First-principles data

1. tetragonal zirconium oxide sulfide (P4/nmm, no. 129): r²SCAN bulk modulus 179 GPa
2. Ir<sub>3</sub>In<sub>2</sub>Ga<sub>2</sub> (P4/mmm, no. 123): r²SCAN bulk modulus 172 GPa
3. FeO2 (P42/mnm): r²SCAN bulk modulus 139 GPa
4. SrBeSi (P6<sub>3</sub>/mmc, no. 194): r²SCAN bulk modulus 59 GPa
5. YWN<sub>3</sub> (Cc, no. 9): r²SCAN bulk modulus 173 GPa
6. IrPS (P2<sub>1</sub>3, no. 198): r²SCAN bulk modulus 204 GPa